[RPBE//r2SCAN+rVV10] Si(110), with one H on each top Si atom, etch step (*Si)(*SiH)2SiCl + HCl(g) → (*Si)(*SiH)SiCl2 + *SiH2 (HCl breaking the Si-Si chain bond), 1.25 nm² cell (remark: r2SCAN+rVV10 missed its lab check on barriers): forward barrier from the adsorbed state = 2.24 eV, transition state energy ETS referenced to the free reactants = 2.25 eV, Ea (reverse) = 0.73 eV
[ωB97M-V//r2SCAN+rVV10 with a CCSD(T) cluster correction] amorphous SiO2 with an OH coverage of 4.1 nm⁻², etch step (*O)2SiF2 + HF(g) → (*O)SiF3 + *OH (HF breaking the Si-O back bond, with a neighbouring group of the surface as the proton's relay; once the site has reacted with 1 HF), at a site where one Si atom starts bonded to F at 1.57, F at 1.57, O at 1.61, O at 1.61 Å, 1.45 nm² cell (remark: r2SCAN+rVV10 missed its lab check on barriers; a higher saddle may lie on the way; one patch of a glass that a learned potential made; one site of one small amorphous model; the surface is metastable, as it has a lower form): activation energy Ea, referenced to the adsorbed state = 1.93 eV, apparent activation barrier relative to the separated reactants = 1.22 eV, Eb,rev = 1.76 eV